DFT results

Task: estimate the r²SCAN+rVV10 result for RbBaBr3 in R3c.
Answer: mass density 3.53 g/cc, signed distance to the hull of all other phases (positive above) 84 meV per atom and cohesive energy per atom 3.75 eV/atom

Task: estimate the r²SCAN+rVV10 result for Dy2Se2S in Immm.
Answer: mass density 6.27 g/cc and signed distance to the hull of all other phases (positive above) 34 meV per atom

Q: What does r2SCAN give for BaZnO2 in P3121?
A: The mass density is 5.79 g/cc, the signed distance to the hull of all other phases (positive above) is -11 meV per atom and the cohesive energy per atom is 4.54 eV/atom.

Task: estimate the r²SCAN+U result for Cu2Mg(PO4)2 in P21/c.
Answer: mass density 3.63 g/cc and signed distance to the hull of all other phases (positive above) -4 meV per atom

Q: What does r²SCAN+rVV10 give for NaMnCl4 in P2/c?
A: The mass density is 2.65 g/cc, the signed distance to the hull of all other phases (positive above) is 15 meV per atom and the cohesive energy per atom is 3.28 eV/atom.

Task: estimate the r2SCAN result for YZr2Ru3 in P4/mmm.
Answer: mass density 8.80 g/cc, signed distance to the hull of all other phases (positive above) -6 meV per atom, cohesive energy per atom 6.35 eV/atom and electronic DOS g(E_F) 0.31 per eV per atom

Task: estimate the r2SCAN result for Be3Si9B36C in R3m.
Answer: mass density 2.35 g/cc, signed distance to the hull of all other phases (positive above) 38 meV per atom and cohesive energy per atom 5.86 eV/atom

Task: estimate the r2SCAN result for Sr2Mg16In in Cm.
Answer: mass density 2.34 g/cc, signed distance to the hull of all other phases (positive above) 4 meV per atom, cohesive energy per atom 1.85 eV/atom and electronic DOS g(E_F) 0.42 per eV per atom

Q: What does r2SCAN give for Er2Ir3Si in R-3m?
A: The mass density is 15.31 g/cc and the electronic DOS g(E_F) is 0.54 per eV per atom.

Q: What does r2SCAN give for Hf2In5 in P4/mbm?
A: The mass density is 9.50 g/cc, the signed distance to the hull of all other phases (positive above) is -53 meV per atom, the cohesive energy per atom is 3.78 eV/atom and the electronic DOS g(E_F) is 0.46 per eV per atom.

Task: estimate the r2SCAN result for Ba3Sc2O7 in I4/mmm.
Answer: mass density 5.39 g/cc, signed distance to the hull of all other phases (positive above) 81 meV per atom, cohesive energy per atom 5.86 eV/atom and electronic DOS g(E_F) 0.63 per eV per atom

Q: What does r²SCAN+U give for Li7W5O16 in P1?
A: The mass density is 6.94 g/cc and the signed distance to the hull of all other phases (positive above) is 57 meV per atom.